Simulation summary

Crystal, System, Method, Remark, Nearest-neighbor distance from the molecule's Ru to inhibitor H [Å], "Δz of the precursor's Ru from the undisturbed layer's top heavy atom, positive above it [Å]", Q_Bader(adsorbate) [e]
pristine TiN(100), "(2,4-dimethylpentadienyl)(ethylcyclopentadienyl)ruthenium adsorbed on a full inhibitor layer of bis(dimethylamino)dimethylsilane (bound by SiMe2(NMe2)2 → SiC4H12N* + C2H6N*; 1.1 per nm²), 1.78 nm² cell", r2SCAN+rVV10, its electronic state is in doubt, 3.16, 2.6, -0.01